We ran DFT-r2SCAN on the (110) surface of NbCoCuIn (F-43m) (6.5 Å film) and found that its vacuum work function is 4.52 eV.
We ran r2SCAN+rVV10 on the (110) facet of CaRuY2 (P4/mmm, no. 123) (thickness t = 9.6 Å) and found that its vacuum work function is 3.20 eV.
We ran mBEEF on the (10-10) facet of Mo4Nb2W3 (P-3m1, no. 164) (thickness t = 7.7 Å) and found that its vacuum work function is 4.03 eV.
When the (100) surface of Hf3Al2 (P42/mnm) (15.0 Å film) is calculated with r2SCAN+SOC, the vacuum work function is 3.82 eV.
When the (100) facet of Ge3RhSr (I4mm, no. 107) (thickness t = 8.8 Å) is calculated with DFT (LDA), the vacuum work function is 4.00 eV.
We ran DFT-HSE06 on a thin (10-10)-oriented layer of AlLa2Pd6 (ca. 10 Å thick, in the ordered crystal's own setting, outermost La sites occupied by Y) and found that its vacuum work function is 3.50 eV.
When the (001) facet of In2NZr4 (I41/amd, no. 141) (thickness t = 13.8 Å) is calculated with HISS, the vacuum work function is 4.00 eV.
When the (100) facet of AsTaTe (Immm, no. 71) (thickness t = 3.6 Å) is calculated with DFT-PBEsol, the vacuum work function is 4.22 eV.
We ran DFT-r2SCAN on the (110) surface of CuInSn2 (P4/mmm) (9.1 Å film) and found that its vacuum work function is 4.06 eV.
When the (100) facet of AsLaNRu (P4/nmm, no. 129) (thickness t = 6.1 Å) is calculated with BLYP, the vacuum work function is 2.74 eV.
We ran BLYP on the (11-20) facet of CuNi2Ru (R3m, no. 160) (thickness t = 5.1 Å) and found that its vacuum work function is 3.95 eV.
We ran r2SCAN+D3(BJ) on the (110) facet of AlPdZr2 (P4/mmm, no. 123) (thickness t = 8.5 Å) and found that its vacuum work function is 3.81 eV.